Simulation summary

amorphous AlN, reaction Al-N + HCl → Al-Cl + H-N of one molecule with one Al-N bond, mean over 3 typical bonds / PBE0-D3(BJ) on r2SCAN+rVV10 geometries (remark: the same calculation in r2SCAN+rVV10 missed its lab check on reaction energies; a learned potential made the glass; the search is unsure in glasses with a metal; at some sites the attacked bond doesn't fully break) / net reaction energy E<sub>rxn</sub> (reference: molecule in vacuum and empty glass matrix, negative values favorable) 1.97 eV
amorphous SiO2 of ordinary density, built by bond switching, reaction Si-O + NH3 → Si-NH2 + H-O of one molecule with one Si-O bond, at one 1.62 Å bond picked as typical, with the attacked Si bonded to 4 O, and the leaving O to 2 Si at an angle of 157° to the bond / r2SCAN on r2SCAN+rVV10 geometries (remark: the same calculation in r2SCAN+rVV10 missed its lab check on reaction energies; the glass is a bond-switching model) / net reaction energy E<sub>rxn</sub> (reference: molecule in vacuum and empty glass matrix, negative values favorable) 1.52 eV
reaction Mo(EtCp)* → Mo(cyclo[C(CHCH3)CHCHCHCH])* + H* on Mo(110) / RPBE//rev-vdW-DF2 (remark: this method puts whole depositions too far uphill) / ΔE<sub>r</sub> (each adsorbed species calculated separately) -0.39 eV
the reaction CH3CH(CH3)CH3* → CH3C(CH3)CH3* + H* on Ru(10-11) / optB88-vdW//rev-vdW-DF2 (remark: not checked against measurements) / ΔE<sub>r</sub> (each adsorbed species calculated separately) 0.03 eV